First-principles data

We ran PET-MAD-S 1.6 (machine-learned potential) on CaHgBr3 [R3c, No. 161] and found that its ΔH_f is -1.51 eV atom⁻¹. We ran DFT-PBE on Fe2OSeI2 [P4mm, No. 99] and found that its ΔH_f is -0.38 eV atom⁻¹. We ran TPSS on TiHfCO [R3m, No. 160] (remark: doubtful: it includes the strain energy of another functional's geometry) and found that its ΔH_f is -1.87 eV atom⁻¹. When CeCuGeH [P-3m1, No. 164] is calculated with SevenNet-l3i5+D3(BJ) (machine-learned potential), the ΔH_f is -0.59 eV atom⁻¹. When Hf3CrN4 [C2/m, No. 12] is calculated with DFT-PBEsol (remark: doubtful), the ΔH_f is -1.51 eV atom⁻¹. When Sn4C9Si3 [P3m1, No. 156] is calculated with DFT-PBEsol, the ΔH_f is 0.84 eV atom⁻¹. When KCdBi [P4/nmm, No. 129] is calculated with DFT (r2SCAN), the ΔH_f is -0.43 eV atom⁻¹. We ran PET-OMat-S (machine-learned potential) on ordered Zr0.6Ti0.4N [I4/mmm, No. 139] and found that its ΔH_f is -1.75 eV atom⁻¹. When Mg2ZrTiO6 [I4mm, No. 107] is calculated with DFT (LDA) (remark: doubtful: it includes the strain energy of another functional's geometry), the ΔH_f is -2.99 eV atom⁻¹. When Hg3SeTe2 [Imm2, No. 44] is calculated with DFT-PBEsol, the ΔH_f is -0.16 eV atom⁻¹. When Ba2RuTaO6 [P4/mmm, No. 123] is calculated with DFT (r2SCAN) (remark: doubtful: it includes the strain energy of another functional's geometry), the ΔH_f is -2.69 eV atom⁻¹. We ran r²SCAN+rVV10 on Ba3Mg2Hf3Bi10 [Amm2, No. 38] (remark: doubtful: it includes the strain energy of another functional's geometry) and found that its ΔH_f is -0.30 eV atom⁻¹. We ran PET-MAD-S 1.6 (machine-learned potential) on HgZnSTe [R3m, No. 160] and found that its ΔH_f is -0.46 eV atom⁻¹. When NbReS4 [P-3m1] is calculated with BLYP (remark: doubtful: it includes the strain energy of another functional's geometry), the ΔH_f is -0.60 eV atom⁻¹. We ran PET-MAD-S 1.6 (machine-learned potential) on InGa2B2P5 [I-4m2] and found that its ΔH_f is -0.21 eV atom⁻¹. We ran DFT-PBEsol on Sc4AsN3 [Cm, No. 8] and found that its ΔH_f is -1.49 eV atom⁻¹.